First-principles data

monoclinic Ge3SSeTe (Cm, monoclinic) | PBE | a-axis lattice constant 17.67 Å | b-axis lattice constant 4.016 Å | lattice parameter c 4.269 Å | density ρ 5.062 g/cm³ | average nearest-neighbour interatomic distance 2.613 Å | interaxial angle β in the conventional cell 98.74 degrees
monoclinic LiAg7O4 (C2/m, monoclinic), -1.5% biaxial strain in the (100) plane | PBE0@PBE | calculated energy band gap 2.2 eV